{"formula": "cubic yttrium oxide", "case": "oxygen–silicon complex (O_i–Si_Y), charge +1, C1 symmetry, local vibrational mode: the 4th highest of 5", "xc": "DFT (r2SCAN)", "remark": "its lab check passed, but had no case like this", "ω_harm [cm^-1]": 807, "harmonic vibrational frequency with silicon-30 substituted for the defect's silicon-28 atom [cm^-1]": 803}
{"formula": "zinc-blende GaAs", "sg": "F-43m", "case": "B on Ga's site next to Zn on Ga's site, charge -1, Cs symmetry, local vibrational mode: the 2nd highest of 3", "xc": "PBEsol at r2SCAN's lattice", "harmonic vibrational frequency (64-site supercell, single k-point) [cm^-1]": 501}
{"formula": "zinc-blende cadmium telluride", "sg": "F-43m, No. 216", "case": "vacancy–phosphorus complex (V_Te–P_Te), charge +1, Cs symmetry, local vibrational mode: the highest of 4 found about its light atoms, mainly a stretch of Cd-P", "xc": "PBEsol at r2SCAN's lattice", "harmonic vibrational frequency (64-site supercell, single k-point) [cm^-1]": 323}
{"formula": "hydroxylated α-Al2O3(0001), with 15.3 bridging OH per nm²", "case": "band of the rock of CH3 bonded to Si (mixed with the bend of OH bonded to two Al; the highest in wavenumber of 3 such; 3 modes per cell) at the reacting site before the step O-SiMe3* + AlMe3 → O-AlMe2* + SiMe4 (earlier: SiMe3(NMe2) binds at O-H and loses NMe2 as HNMe2), 1.4 nm² cell", "xc": "r2SCAN+rVV10", "remark": "such values missed their lab check in r2SCAN+rVV10", "intensity-weighted harmonic frequency ΣI_iω_i/ΣI_i [cm^-1]": 841, "harmonic wavenumber with deuterium substituted for hydrogen [cm^-1]": 711}
{"formula": "beta-silicon carbide", "case": "boron–aluminum complex (B_Si–Al_Si), 3C polytype, charge -1, Cs symmetry, local vibrational mode: the 2nd highest of 2, mainly a stretch of C-B, in a phonon gap", "xc": "RPBE at r2SCAN's lattice", "remark": "its lab check passed, but had no case like this", "ω_harm [cm^-1]": 689}
{"formula": "amorphous SiO2 with 4.1 OH per nm²", "case": "loss peak (mostly the O-H stretch of hydrogen-bonded OH bonded to Si) in the infrared difference spectrum (after less before, reacting groups only, field normal to the surface, 20 cm-1 line width) of the step O-H* + SiMe3(NEt2) → O-SiMe2(NEt2)* + CH4, 1.5 nm² cell", "xc": "r2SCAN+rVV10", "remark": "such values missed their lab check in r2SCAN+rVV10; one small patch, and a learned potential made the glass; the product may have lower forms", "harmonic vibrational wavenumber ν̃ [cm^-1]": 3604}
{"formula": "cubic indium phosphide", "sg": "F-43m, No. 216", "case": "phosphorus–oxygen complex (P_In–O_P), charge +3, C3v symmetry, local vibrational mode: the 4th highest of 5 found about its light atoms, mostly of atoms other than the defect's O and P, in a phonon gap", "xc": "DFT (r2SCAN)", "remark": "its lab check passed, but had no case like this", "ω_harm [cm^-1]": 269}
{"formula": "clean Ru(0001)", "case": "band of the scissor of CH2 bonded to C and two Ru (2 modes per cell) at the reacting site after the step Et* → CH2=CH2* + H* (earlier: Et is adsorbed alone), 1.0 nm² cell", "xc": "DFT-PBEsol", "remark": "such values missed their lab check in r2SCAN+rVV10; the product may have lower forms", "intensity-weighted harmonic frequency ΣI_iω_i/ΣI_i [cm^-1]": 1396}
{"formula": "β-Si3N4(0001) with NH2 and NH coverages of 6.0 and 6.0 nm⁻²", "case": "band of the C-C stretch of CH bonded to two C and Hf (the lower in wavenumber of 2 such; one mode per cell) at the reacting site after the step N-H* + HfCp(NMe2)3 → N-Hf(C5H5)(NMe2)2* + HNMe2, 1.5 nm² cell", "xc": "rev-vdW-DF2", "remark": "such values missed their lab check in r2SCAN+rVV10; the product may have lower forms", "harmonic vibrational wavenumber ν̃ [cm^-1]": 1127}
{"formula": "monoclinic hafnium oxide", "sg": "P21/c, No. 14", "case": "vacancy–silicon complex (V_Hf–Si_Hf), charge -3, C1 symmetry, local vibrational mode: the 3rd highest of 3, mainly a stretch of O-Si", "xc": "PBEsol at r2SCAN's lattice", "remark": "its lab check passed, but had no case like this; may lie within the host's longitudinal optical band", "ω_harm [cm^-1]": 840}
{"formula": "hexagonal gallium nitride", "case": "tin–lithium complex (Sn_Ga–Li_Ga), charge -1, Cs symmetry, local vibrational mode: the 6th highest of 9, mainly a stretch of N-Li, in a phonon gap", "xc": "DFT (r2SCAN)", "remark": "its lab check passed, but had no case like this", "ω_harm [cm^-1]": 500, "harmonic vibrational wavenumber after ⁷Li → ⁶Li substitution of the defect Li atom [cm^-1]": 502, "harmonic vibrational frequency with one ¹⁴N atom 2.03 Å from the defect's Li replaced by ¹⁵N [cm^-1]": 492}
{"formula": "clean Mo(110)", "case": "band of the in-plane vibration of H bonded to three Mo (mixed with the up-and-down vibration of H bonded to three Mo; 2 modes per cell) at the reacting site after the step NH2* → NH* + H* (earlier: NH2 is adsorbed alone), 1.1 nm² cell", "xc": "DFT-PBEsol", "remark": "such values missed their lab check in r2SCAN+rVV10; the product may have lower forms", "intensity-weighted harmonic frequency ΣI_iω_i/ΣI_i [cm^-1]": 805}
{"formula": "periclase (magnesium oxide)", "case": "titanium–boron complex (Ti_Mg–B_Mg), charge +1, C1 symmetry, local vibrational mode: the 2nd highest of 4", "xc": "RPBE at r2SCAN's lattice", "remark": "its lab check passed, but had no case like this", "ω_harm [cm^-1]": 1091}
{"formula": "a-InGaZnO4 terminated by OH at an areal density of 6.9 nm⁻²", "case": "band of the Ga-O stretch of OH bonded to Ga (one mode per cell) at the reacting site after the step O-AlCl2* + H2O → O-AlCl(OH)* + HCl (earlier: AlCl3 monomer binds at O-H and loses Cl as HCl), 1.2 nm² cell", "xc": "r2SCAN+rVV10", "remark": "such values missed their lab check in r2SCAN+rVV10; one small patch, and a learned potential made the glass; noisy force constants; the product may have lower forms", "harmonic vibrational wavenumber ν̃ [cm^-1]": 605}
{"formula": "clean Al(111)", "case": "band of the umbrella of CH3 bonded to Si (3 modes per cell) at the reacting site before the step SiMe3* → SiMe2* + Me* (earlier: SiMe3(NMe2) dissociates at its bond to NMe2), 1.1 nm² cell", "xc": "DFT-PBEsol", "remark": "such values missed their lab check in r2SCAN+rVV10", "intensity-weighted harmonic frequency ΣI_iω_i/ΣI_i [cm^-1]": 1190}
{"formula": "hexagonal La2O3", "sg": "P-3m1", "case": "Al on La's site next to N on O's site, charge -1, at a 4-fold site of O, C1 but nearly Cs symmetry, local vibrational mode: the highest of 4, shared by the defect's Al and N", "xc": "HSE06 at r2SCAN's lattice", "remark": "its lab check passed, but had no case like this", "ω_harm [cm^-1]": 702}